DFT results

| Compound | Space group | Case | experiment | Method | Remark | Result |
|---|---|---|---|---|---|---|
| MnSeF | P3m1 | +0.75% shear strain between [11-20] and [1-100] | - | HSEsol | - | largest on-site spin moment 4.162 μ_B |
| Al₃VO₄Cl₄ | Fmm2, orthorhombic | lattice fixed to that of Sc₃VO₄Cl₄ | - | r2SCAN+D3(BJ)-ATM | - | largest on-site spin moment 1.683 μ_B |
| VInSbF₆ | P3, trigonal | ε_biax = +2% in the (0001) plane, all other strains zero | - | rVV10 | - | largest on-site spin moment 2.290 μ_B; energy relative to the unstrained structure 4.354 meV per atom; average in-plane normal stress (+ tensile, − compressive) 2.013 GPa |
| M'-gadolinium orthotantalate | - | ε_biax = +2% in the (001) plane, all other strains zero | - | PBEsol+SOC | - | largest on-site spin moment 6.745 μ_B; maximum on-site orbital magnetic moment (absolute value) 0.016 μ_B |
| MoZnInF₆ | P312, trigonal | - | - | optB86b-vdW+U+SOC | - | largest on-site spin moment 2.528 μ_B; maximum on-site orbital magnetic moment (absolute value) 0.089 μ_B |
| CuC₂N₂Se₂ | P1̄, triclinic | lattice fixed to that of CuC₂N₂S₂ | - | PBEsol | - | largest on-site spin moment 0.400 μ_B |
| ilmenite-type MnNiO₃ | R3̄, rhombohedral | - | ordered moment 2.2 μB (for Mn, neutron diffraction) | r2SCAN+SOC | - | largest on-site spin moment 2.743 μ_B; maximum on-site orbital magnetic moment (absolute value) 0.077 μ_B |
| CaMn₂As₂ | P3̄m1, trigonal | under biaxial strain of +1% in the (0001) plane | - | HSE06 | not the ground state | largest on-site spin moment 4.602 μ_B; energy relative to the unstrained structure 1.862 meV per atom; average in-plane normal stress (+ tensile, − compressive) 1.279 GPa |